[DFT (LDA)] A15 Ti₃Hg (space group Pm-3n, No. 223): DOS within ~0.2 eV of E_F = 0.898 states/eV per atom
[DFT-HSE06] NbNiCuAl (space group F-43m, No. 216): DOS within ~0.2 eV of E_F = 0.368 states/eV per atom, average v_F = 5.757 10⁵ m/s
[HLE17] Hf₂FeCu (space group Fm-3m, No. 225): DOS within ~0.2 eV of E_F = 0.700 states/eV per atom, average v_F = 3.876 10⁵ m/s, electron spin polarization in an energy window around E_F = -5.63 %, max. atomic spin moment m_s = 2.004 μB
[HISS] ScPS₂ (space group C2/c, No. 15): DOS within ~0.2 eV of E_F = 0.317 states/eV per atom
[r2SCAN+rVV10] SrMgCu₂Zn₂ (space group P-3m1, No. 164): DOS within ~0.2 eV of E_F = 0.439 states/eV per atom
[DFT (LDA)] ordered Ta₀.₅Nb₀.₅ (space group P2₁/m, No. 11): DOS within ~0.2 eV of E_F = 1.417 states/eV per atom, average v_F = 4.062 10⁵ m/s
[DFT-PBEsol] NaCdAs (space group P-6m2, No. 187): DOS within ~0.2 eV of E_F = 0.086 states/eV per atom, Hill shear modulus = 8.62 GPa, E_VRH = 23.78 GPa, C11 = 94.69 GPa, C12 = 59.32 GPa, C13 = 4.48 GPa
[DFT-PBEsol] SrCo₂In₂ (space group I4/mmm, No. 139): DOS within ~0.2 eV of E_F = 0.852 states/eV per atom, Hill shear modulus = 35.17 GPa, E_VRH = 92.67 GPa, C11 = 132.0 GPa, C12 = 46.35 GPa, C13 = 69.53 GPa
[DFT-r2SCAN] TaNbTi (space group Imma, No. 74), at the lattice parameters of TaNbMn: DOS within ~0.2 eV of E_F = 1.287 states/eV per atom
[vdW-DF3-opt1] ZrGaAl₂ (space group I4/mmm, No. 139), under 10 GPa pressure: DOS within ~0.2 eV of E_F = 0.297 states/eV per atom, average v_F = 6.773 10⁵ m/s
[vdW-DF2] Zr3Ti3CuSe2 (space group P-62m): DOS within ~0.2 eV of E_F = 0.629 states/eV per atom
[SCAN+rVV10] RhCu₂Al₃ (space group Cmmm, No. 65): DOS within ~0.2 eV of E_F = 0.212 states/eV per atom
[DFT-HSE06] TiCo₃Zn₂ (space group P4/mmm, No. 123): DOS within ~0.2 eV of E_F = 0.320 states/eV per atom, Hill shear modulus = 103.7 GPa, E_VRH = 261.2 GPa, C11 = 293.3 GPa, C12 = 141.6 GPa, C13 = 122.6 GPa
[mBEEF] β-W, (001) biaxial strain, ε = -0.75%: DOS within ~0.2 eV of E_F = 0.295 states/eV per atom, E_strain = 4.366 meV per atom, mean biaxial stress (tension positive) = -5.727 GPa
[DFT-r2SCAN] Ru₄Zn₂GaGe (space group P4/mmm, No. 123): DOS within ~0.2 eV of E_F = 1.034 states/eV per atom
[r2SCAN+SOC] AuCu₅In₂ (space group I4/mmm, No. 139): DOS within ~0.2 eV of E_F = 0.273 states/eV per atom
[DFT-HSE06] CrSnO₂ (space group P6₃/mmc, No. 194), ε_biax = +1.5% in the (11-20) plane, all other strains zero: DOS within ~0.2 eV of E_F = 0.084 states/eV per atom, electron spin polarization in an energy window around E_F = -0.06 %, max. atomic spin moment m_s = 2.677 μB, E_strain = 6.291 meV per atom, mean biaxial stress (tension positive) = 5.141 GPa
[DFT-HSE06] ScSbSe (space group P4/nmm, No. 129): DOS within ~0.2 eV of E_F = 0.341 states/eV per atom, Hill shear modulus = 45.27 GPa, E_VRH = 108.8 GPa, C11 = 146.4 GPa, C12 = 41.87 GPa, C13 = 15.21 GPa
[OFR2] cubic Laves phase NbCo₂, (001) biaxial strain, ε = +2%: DOS within ~0.2 eV of E_F = 1.592 states/eV per atom, E_strain = 10.96 meV per atom, mean biaxial stress (tension positive) = 7.590 GPa
[DFT-HSE06] rock-salt NbC (space group Fm-3m), +2.25% uniaxial strain along [111], other dimensions held: DOS within ~0.2 eV of E_F = 0.293 states/eV per atom, average v_F = 10.06 10⁵ m/s, E_strain = 10.53 meV per atom, stress along the uniaxial loading direction (positive for tension) = 12.96 GPa
[DFT-PBEsol] BaAl₂GaSi (space group I4mm, No. 107): DOS within ~0.2 eV of E_F = 0.457 states/eV per atom
[HISS+SOC] PdLiIn₂ (space group Fm-3m, No. 225): DOS within ~0.2 eV of E_F = 0.201 states/eV per atom, average v_F = 13.28 10⁵ m/s
[DFT (LDA)] Ba₂IrPdO₆ (space group Fm-3m, No. 225), at the lattice parameters of Ba₂IrNiO₆: DOS within ~0.2 eV of E_F = 1.184 states/eV per atom
[DFT-r2SCAN] WNi₈ (space group I4/mmm, No. 139): DOS within ~0.2 eV of E_F = 1.180 states/eV per atom